AlIrCa (Pbcm), 193Ir Mössbauer spectrum | r2SCAN meta-GGA | quadrupole splitting ΔEQ of Ir 2.63 mm/s | EFG Vzz (Ir) 16.6 ×10²¹ V/m² | EFG asymmetry (Ir) 0.40
TlIrH2Cl8 (P-1), 193Ir Mössbauer spectrum | r2SCAN+rVV10 | quadrupole splitting ΔEQ of Ir -2.39 mm/s | EFG Vzz (Ir) -15.5 ×10²¹ V/m² | EFG asymmetry (Ir) 0.06
CuIrZr4 (I422), 193Ir Mössbauer spectrum | r2SCAN meta-GGA | quadrupole splitting ΔEQ of Ir -1.48 mm/s | EFG Vzz (Ir) -9.59 ×10²¹ V/m² | EFG asymmetry (Ir) 0.00
LaRhAuSi2 (I-4m2), 197Au Mössbauer spectrum | r2SCAN meta-GGA | quadrupole splitting ΔEQ of Au 0.12 mm/s | EFG Vzz (Au) 1.09 ×10²¹ V/m² | EFG asymmetry (Au) 0.00
IrY3Ca (P21/m), 193Ir Mössbauer spectrum | r2SCAN meta-GGA | quadrupole splitting ΔEQ of Ir -3.82 mm/s | EFG Vzz (Ir) -24.1 ×10²¹ V/m² | EFG asymmetry (Ir) 0.42
Zn2AuSc3 (P-3m1), 197Au Mössbauer spectrum | r2SCAN meta-GGA | quadrupole splitting ΔEQ of Au 0.45 mm/s | EFG Vzz (Au) 4.26 ×10²¹ V/m² | EFG asymmetry (Au) 0.00
AuPd3Mg (C2/c), 197Au Mössbauer spectrum | r2SCAN meta-GGA | quadrupole splitting ΔEQ of Au -1.00 mm/s | EFG Vzz (Au) -8.99 ×10²¹ V/m² | EFG asymmetry (Au) 0.56
PaAuBa2S5 (Cmc21), 197Au Mössbauer spectrum | r2SCAN+rVV10 | quadrupole splitting ΔEQ of Au 3.79 mm/s | EFG Vzz (Au) 33.8 ×10²¹ V/m² | EFG asymmetry (Au) 0.60
InIrTb4 (F-43m), 193Ir Mössbauer spectrum | r2SCAN meta-GGA | quadrupole splitting ΔEQ of Ir 4.39 mm/s | EFG Vzz (Ir) 28.5 ×10²¹ V/m² | EFG asymmetry (Ir) 0.00
Au3CsSe2 (P-3m1), 197Au Mössbauer spectrum | r2SCAN+rVV10 | quadrupole splitting ΔEQ of Au -4.39 mm/s | EFG Vzz (Au) -41.3 ×10²¹ V/m² | EFG asymmetry (Au) 0.13
IrMg2Ca8 (C2/m), 193Ir Mössbauer spectrum | r2SCAN meta-GGA | quadrupole splitting ΔEQ of Ir -2.85 mm/s | EFG Vzz (Ir) -18.4 ×10²¹ V/m² | EFG asymmetry (Ir) 0.11
Ni2PtAu (P4/nmm), 197Au Mössbauer spectrum | r2SCAN meta-GGA | quadrupole splitting ΔEQ of Au 0.69 mm/s | EFG Vzz (Au) 6.53 ×10²¹ V/m² | EFG asymmetry (Au) 0.00
IrAsS (Pmn21), 193Ir Mössbauer spectrum | r2SCAN meta-GGA | quadrupole splitting ΔEQ of Ir 1.01 mm/s | EFG Vzz (Ir) 6.48 ×10²¹ V/m² | EFG asymmetry (Ir) 0.31
Na3Au(S2O3)2·2H2O (P21/c), 197Au Mössbauer spectrum | r2SCAN meta-GGA | quadrupole splitting ΔEQ of Au -5.92 mm/s | EFG Vzz (Au) -55.5 ×10²¹ V/m² | EFG asymmetry (Au) 0.18
AuAgNa4As2 (C2/m), 197Au Mössbauer spectrum | r2SCAN meta-GGA | quadrupole splitting ΔEQ of Au -5.21 mm/s | EFG Vzz (Au) -47.9 ×10²¹ V/m² | EFG asymmetry (Au) 0.40
AlAuSr2 (P21/m), 197Au Mössbauer spectrum | r2SCAN meta-GGA | quadrupole splitting ΔEQ of Au -2.47 mm/s | EFG Vzz (Au) -23.3 ×10²¹ V/m² | EFG asymmetry (Au) 0.06
Ga2Ir4CrSc (P4/mmm), 193Ir Mössbauer spectrum | r2SCAN meta-GGA | quadrupole splitting ΔEQ of Ir 2.21 mm/s | EFG Vzz (Ir) 14.3 ×10²¹ V/m² | EFG asymmetry (Ir) 0.03
IrRhFe2 (P4/mmm), 193Ir Mössbauer spectrum | r2SCAN meta-GGA | quadrupole splitting ΔEQ of Ir 0.14 mm/s | EFG Vzz (Ir) 0.88 ×10²¹ V/m² | EFG asymmetry (Ir) 0.00
ZnCu2Ir (I-4m2), 193Ir Mössbauer spectrum | r2SCAN meta-GGA | quadrupole splitting ΔEQ of Ir 0.68 mm/s | EFG Vzz (Ir) 4.41 ×10²¹ V/m² | EFG asymmetry (Ir) 0.00
Mg8Ir4B (Fd-3m), 193Ir Mössbauer spectrum | r2SCAN meta-GGA | quadrupole splitting ΔEQ of Ir -1.67 mm/s | EFG Vzz (Ir) -10.9 ×10²¹ V/m² | EFG asymmetry (Ir) 0.00
IrCrV14 (Cmmm), 193Ir Mössbauer spectrum | r2SCAN meta-GGA | quadrupole splitting ΔEQ of Ir 0.54 mm/s | EFG Vzz (Ir) 3.13 ×10²¹ V/m² | EFG asymmetry (Ir) 0.89
IrMo4Zr9 (P63/mmc), 193Ir Mössbauer spectrum | r2SCAN meta-GGA | quadrupole splitting ΔEQ of Ir 5.54 mm/s | EFG Vzz (Ir) 35.9 ×10²¹ V/m² | EFG asymmetry (Ir) 0.00
Sc2InIrO8 (Cmmm), 193Ir Mössbauer spectrum | r2SCAN meta-GGA | quadrupole splitting ΔEQ of Ir -2.42 mm/s | EFG Vzz (Ir) -15.7 ×10²¹ V/m² | EFG asymmetry (Ir) 0.14
Pd2CuAu (R3m), 197Au Mössbauer spectrum | r2SCAN meta-GGA | quadrupole splitting ΔEQ of Au 0.34 mm/s | EFG Vzz (Au) 3.20 ×10²¹ V/m² | EFG asymmetry (Au) 0.00
Al5IrPa (P4/mmm), 193Ir Mössbauer spectrum | r2SCAN meta-GGA | quadrupole splitting ΔEQ of Ir -0.76 mm/s | EFG Vzz (Ir) -4.96 ×10²¹ V/m² | EFG asymmetry (Ir) 0.00
CuIr2Gd2 (Immm), 193Ir Mössbauer spectrum | r2SCAN meta-GGA | quadrupole splitting ΔEQ of Ir -5.90 mm/s | EFG Vzz (Ir) -34.3 ×10²¹ V/m² | EFG asymmetry (Ir) 0.85
RhAuTe4 (P2/m), 197Au Mössbauer spectrum | r2SCAN+rVV10 | quadrupole splitting ΔEQ of Au 2.83 mm/s | EFG Vzz (Au) 26.2 ×10²¹ V/m² | EFG asymmetry (Au) 0.30
PdAuSe2 (R-3m), 197Au Mössbauer spectrum | r2SCAN meta-GGA | quadrupole splitting ΔEQ of Au -3.82 mm/s | EFG Vzz (Au) -36.0 ×10²¹ V/m² | EFG asymmetry (Au) 0.00
CaIr2Zn5 (Immm), 193Ir Mössbauer spectrum | r2SCAN meta-GGA | quadrupole splitting ΔEQ of Ir 0.93 mm/s | EFG Vzz (Ir) 5.87 ×10²¹ V/m² | EFG asymmetry (Ir) 0.39
BaCa3Au4 (P4/mmm), 197Au Mössbauer spectrum | r2SCAN meta-GGA | quadrupole splitting ΔEQ of Au 0.83 mm/s | EFG Vzz (Au) 7.54 ×10²¹ V/m² | EFG asymmetry (Au) 0.48
V4Rh3Ir (Pmc21), 193Ir Mössbauer spectrum | r2SCAN meta-GGA | quadrupole splitting ΔEQ of Ir -0.54 mm/s | EFG Vzz (Ir) -3.21 ×10²¹ V/m² | EFG asymmetry (Ir) 0.72
In9Au4Mg11 (Cmmm), 197Au Mössbauer spectrum | r2SCAN meta-GGA | quadrupole splitting ΔEQ of Au 1.00 mm/s | EFG Vzz (Au) 9.22 ×10²¹ V/m² | EFG asymmetry (Au) 0.41